DFT results

## cubic MgMn2Al (Fm-3m)
DFT-r2SCAN results
crystallographic density Dx: 4.28 g cm⁻³
energy relative to the most stable decomposition products: 86 meV per atom
E_coh: 3.03 eV atom⁻¹
electronic density of states at the Fermi level N(EF): 0.51 per eV per atom

## orthorhombic CoGaVO4 (Imma)
r2SCAN+U results
enthalpy of formation: -2.1 eV atom⁻¹

## tetragonal Lu3ScV4Ge4 (P4mm)
DFT-r2SCAN results
B0: 94 GPa

## BiNbReO6 (R3)
DFT-HSE06 results
volume per atom: 14 Å3/atom

## monoclinic Ti2WO7 (P21)
r2SCAN+rVV10 results
volume per atom: 12 Å3/atom

## orthorhombic LaMnFeGaGe (Imm2)
DFT-r2SCAN results
largest local moment: 3.67 μ_B
magnetisation μ0M: 0.13 T
magnitude of the spin polarization at the Fermi level: 36 %
energy advantage of parallel spin alignment over the best alternative arrangement: -85 meV per magnetic atom

## tetragonal HfRu5Cu2 (I4/mmm)
DFT-r2SCAN results
largest local moment: 1.10 μ_B
magnetisation μ0M: 0.46 T
magnitude of the spin polarization at the Fermi level: 2 %
energy advantage of parallel spin alignment over the best alternative arrangement: 38 meV per magnetic atom

## monoclinic CoMn2S3 (Cc)
r2SCAN+rVV10 results
largest local moment: 4.07 μ_B
magnetisation μ0M: 0.00 T
energy advantage of parallel spin alignment over the best alternative arrangement: -230 meV per magnetic atom